Relaxed structures from a DFT study of the gas-phase oxidative addition MoI4 + CH3OH → MoH(CH3O)I4

They can include metastable forms and fragments. Learned potentials proposed many of the starting structures.

A free molecule (1 C, 4 H, 4 I, 1 Mo and 1 O atoms, singlet), relaxed in ωB97X-D3(BJ):
11
pbc="F F F"
Mo -0.688 -0.9 -0.145
C 1.306 1.248 0.674
H 2.305 1.114 1.112
H 0.664 1.822 1.358
H 1.382 1.755 -0.302
O 0.747 -0.039 0.461
H -0.969 0.542 -0.974
I -0.206 0.045 -2.712
I -0.083 -3.156 -1.25
I -1.246 -2.13 2.099
I -3.212 -0.3 -0.322
